Computed values

Q: What does PBEsol give for the Sb_Nb defect in Li2NbOsO6 in R-3 (1 of 4 replaced) (remark: doubtful)?
A: The substitution energy E_sub is 4.8 eV.

Q: What does PBE give for SnGeSi4O12 in C2?
A: The calculated E_gap is 3.7 eV.